First-principles data

Task: estimate the r²SCAN result for an In atom (bonded to 5 O; 3.91 Å from the defect) at an O vacancy holding one H (charge -1; as H on metal; the missing O was bonded to 1 In, 1 Ga and 1 Zn; nearest metals Zn at 1.5 Å, Ga at 2.0 Å, In at 2.8 Å, In at 3.2 Å and Ga at 3.3 Å) in InGaZnO4 (amorphous, quench rate = 270 K/ps) (remark: not checked against measurements; a learned potential made the glass; it may ionize in a larger cell; metals trap two of the electrons, and in HSE06 such forms are almost never as stable as charge +1; without the cell's charged background, about 0.2 eV higher per unit of positive charge; with the core hole its sign may differ).
Answer: initial-state In 1s binding-energy shift (relative to its element's mean in the defect-free film) -0.18 eV and initial-state In 1s binding-energy shift (relative to the same atom without the defect) -0.11 eV